Computed values

Be (#194) (+1.6% biaxial strain parallel to (0001)) was studied in DFT-PBEsol, where its minimum optical phonon frequency ω_min at the Γ point (imaginary modes negative) equals 467.3 cm^-1.
ordered Sc0.75Al0.25N (#12) was studied in MACE-MPA-0 (machine-learned potential), where its minimum optical phonon frequency ω_min at the Γ point (imaginary modes negative) equals 183.2 cm^-1.
Hf6AlSiC4 (P-6m2) was studied in MACE-MPA-0 (machine-learned potential), where its minimum optical phonon frequency ω_min at the Γ point (imaginary modes negative) equals 45.61 cm^-1.
CdZnS2 (P-4m2) (+1.5% biaxial strain in the (001) plane) was studied in DFT-PBEsol, where its minimum optical phonon frequency ω_min at the Γ point (imaginary modes negative) equals 71.08 cm^-1, its orientationally averaged electronic relative permittivity εr,∞ equals 6.275 and its long-wavelength refractive index n∞ averaged over polarisation directions equals 2.505.